First-principles data

Ag₄RhLa₅ (#123) was studied in r2SCAN, where its wavelength (dip in reflectance) equals 650 nm and its reflectance (dip in reflectance) equals 46 %. Within r2SCAN, NiNb₄P (#124) is found to have a wavelength (dip in reflectance) of 400 nm and a reflectance (dip in reflectance) of 51 %. Within r2SCAN+rVV10, BiPdBa (#187) is found to have a wavelength (dip in reflectance) of 430 nm and a reflectance (dip in reflectance) of 20 %. Within r2SCAN, Ga₆NiSr (#123) is found to have a wavelength (dip in reflectance) of 720 nm and a reflectance (dip in reflectance) of 50 %. Au₂La₂Sb (#127) was studied in r2SCAN+rVV10, where its wavelength (dip in reflectance) equals 490 nm and its reflectance (dip in reflectance) equals 45 %. AgPdRh₂Sc₄ (#166) was studied in r2SCAN, where its wavelength (dip in reflectance) equals 490 nm and its reflectance (dip in reflectance) equals 29 %. Within r2SCAN, B2 MgTm is found to have a wavelength (dip in reflectance) of 480 nm and a reflectance (dip in reflectance) of 51 %. Within r2SCAN, Pt₄Ca₂P₃ (#119) is found to have a wavelength (dip in reflectance) of 460 nm and a reflectance (dip in reflectance) of 36 %. Within r2SCAN, InCu₅Ba (#119) is found to have a wavelength (dip in reflectance) of 480 nm and a reflectance (dip in reflectance) of 48 %. AlGa₂Ca (#63) was studied in r2SCAN, where its wavelength (dip in reflectance) equals 600 nm and its reflectance (dip in reflectance) equals 56 %. Within r2SCAN, ZnIrSc (#63) is found to have a wavelength (dip in reflectance) of 440 nm and a reflectance (dip in reflectance) of 39 %. GaZn₂Pt (#12) was studied in r2SCAN, where its wavelength (dip in reflectance) equals 600 nm and its reflectance (dip in reflectance) equals 50 %. Within r2SCAN, ZnPd₂Ca (#166) is found to have a wavelength (dip in reflectance) of 390 nm and a reflectance (dip in reflectance) of 40 %. Within r2SCAN, Pd₂AgTe₂ (#12) is found to have a wavelength (dip in reflectance) of 490 nm and a reflectance (dip in reflectance) of 30 %. Within r2SCAN, ReTaSi (#189) is found to have a wavelength (dip in reflectance) of 730 nm and a reflectance (dip in reflectance) of 43 %. TaCa₆O₈ (#225) was studied in r2SCAN, where its wavelength (dip in reflectance) equals 700 nm and its reflectance (dip in reflectance) equals 1 %. Within r2SCAN+rVV10, PdCdBr₅ (#15) is found to have a wavelength (dip in reflectance) of 400 nm and a reflectance (dip in reflectance) of 12 %. Within r2SCAN, Ga₉Co₂La (#191) is found to have a wavelength (dip in reflectance) of 440 nm and a reflectance (dip in reflectance) of 54 %. Within r2SCAN, SnPd₂BaP (#129) is found to have a wavelength (dip in reflectance) of 460 nm and a reflectance (dip in reflectance) of 19 %. Within r2SCAN, Ni₆CaSb₄ (#187) is found to have a wavelength (dip in reflectance) of 410 nm and a reflectance (dip in reflectance) of 41 %. Within r2SCAN, DyRhSn (P-62m) is found to have a wavelength (dip in reflectance) of 700 nm and a reflectance (dip in reflectance) of 44 %. Within r2SCAN, Sc₃AsS₂ (#164) is found to have a wavelength (dip in reflectance) of 660 nm and a reflectance (dip in reflectance) of 19 %. Within r2SCAN, Ga₂ZnLa₃ (#164) is found to have a wavelength (dip in reflectance) of 650 nm and a reflectance (dip in reflectance) of 58 %. Within r2SCAN, VGe₂ (#140) is found to have a wavelength (dip in reflectance) of 460 nm and a reflectance (dip in reflectance) of 52 %. Within r2SCAN, NiUSb₂ (#129) is found to have a wavelength (dip in reflectance) of 530 nm and a reflectance (dip in reflectance) of 44 %. Within r2SCAN, Ru₂MgSrGe₂ (#99) is found to have a wavelength (dip in reflectance) of 410 nm and a reflectance (dip in reflectance) of 35 %. Within r2SCAN, Ti4CoZn (P4/mmm) is found to have a wavelength (dip in reflectance) of 390 nm and a reflectance (dip in reflectance) of 47 %. KScCu2P2 (P-3m1) was studied in r2SCAN, where its wavelength (dip in reflectance) equals 480 nm and its reflectance (dip in reflectance) equals 34 %. Hf₂ScN₃ (#164) was studied in r2SCAN, where its wavelength (dip in reflectance) equals 420 nm and its reflectance (dip in reflectance) equals 4 %. Within r2SCAN+rVV10, CuBaSb₂ (#129) is found to have a wavelength (dip in reflectance) of 520 nm and a reflectance (dip in reflectance) of 24 %. AlMgYCa (#99) was studied in r2SCAN, where its wavelength (dip in reflectance) equals 440 nm and its reflectance (dip in reflectance) equals 53 %. Within r2SCAN, W₂N (#194) is found to have a wavelength (dip in reflectance) of 430 nm and a reflectance (dip in reflectance) of 40 %.